DFT results

Formula  Space group  Method  Result
orthorhombic CrSn2Se4  Pbam, orthorhombic  r2SCAN  states at the Fermi level per eV per atom of its element (Cr 3d) 0.30; states at the Fermi level per eV per atom of its element (Sn 5s) 0.23; states at the Fermi level per eV per atom of its element (Sn 5p) 0.18; states at the Fermi level per eV per atom of its element (Se 4p) 0.37
tetragonal MgHfRh2  P4/mmm, tetragonal  r2SCAN  width of hyperbolic range 0.00 eV; mean interband ε2 from 800 to 2500 nm 46
tetragonal SrIrAl  P4/nmm, tetragonal  r2SCAN  plasma frequency 3.38 eV; rms Fermi velocity 5.31 ×10⁵ m/s; resistivity times mean free path 24.0 ×10⁻¹⁶ Ω m²; lowest plasma frequency 1.90 eV; highest plasma frequency 3.92 eV; resistivity times mean free path along best axis 18.2 ×10⁻¹⁶ Ω m²
hexagonal Ca2MgIn6  P6/mmm, hexagonal  r2SCAN  states at the Fermi level 0.40 per eV per atom
Ag5Zn  P-62m  r2SCAN  interband ε2 (0.5 eV) 46; interband ε2 (0.75 eV) 27; interband ε2 (1 eV) 21; interband ε2 (1.25 eV) 27; interband ε2 (1.5 eV) 15; interband ε2 (2 eV) 3.8
tetragonal Hf5Mn4Co  P4/mmm, tetragonal  r2SCAN  resistivity times mean free path along worst axis 33.8 ×10⁻¹⁶ Ω m²; spin polarisation of current -5 %
cubic Sr2Ca6RhAg  Fm-3m, cubic  r2SCAN  electrons per atom (filled shells, Rh 4d) 9.2; band centre from the Fermi level (filled shells, Rh 4d) -2.05 eV; electrons per atom (filled shells, Ag 4d) 9.9; band centre from the Fermi level (filled shells, Ag 4d) -5.25 eV
rhombohedral Fe4Ru8Ga3Ge  R-3m, rhombohedral  r2SCAN  elastic constant (C11) 418 GPa; elastic constant (C12) 160 GPa; elastic constant (C13) 144 GPa; elastic constant (C33) 418 GPa; elastic constant (C44) 112 GPa; elastic constant (C14) 28.2 GPa
orthorhombic CaCoGa3  Pnma, orthorhombic  r2SCAN  nearest neighbours (Co–Ga) 2.34 Å; nearest neighbours (Ca–Ga) 3.01 Å
monoclinic CsKSnO3  C2/c, monoclinic  r2SCAN  electrons per atom (filled shells, Sn 5p) 1.0; band centre from the valence band top (filled shells, Sn 5p) -2.95 eV; electrons per atom (filled shells, O 2p) 5.1; band centre from the valence band top (filled shells, O 2p) -1.51 eV
tetragonal CaCdF4  P4/mmm, tetragonal  r2SCAN  mean electron effective mass 0.53 electron masses
tetragonal Zr4ZnGa  P4/mcc, tetragonal  r2SCAN  electrons per atom (filled shells, Ga 4p) 2.5; band centre from the Fermi level (filled shells, Ga 4p) -2.19 eV
orthorhombic ScRhCuAu  Pmmm, orthorhombic  r2SCAN  absorption of a small sphere in water (400 to 700 nm) 9.8 μm²/μm³; absorption of a small sphere in water (700 to 1350 nm) 2.2 μm²/μm³
cubic Lu2Ni21B6  Fm-3m, cubic  r2SCAN  plasma frequency 2.77 eV; rms Fermi velocity 2.55 ×10⁵ m/s; resistivity times mean free path 19.7 ×10⁻¹⁶ Ω m²; spin polarisation of current 28 %
hexagonal ZrV2B6  P6/mmm, hexagonal  r2SCAN  interband ε2 (0.5 eV) 64; interband ε2 (0.75 eV) 46; interband ε2 (1 eV) 40; interband ε2 (1.25 eV) 36; interband ε2 (1.5 eV) 27; interband ε2 (2 eV) 16
rhombohedral Pd2Pt2Cu  R-3m, rhombohedral  r2SCAN  permittivity at 633 nm (ε1) -18; permittivity at 633 nm (ε2) 20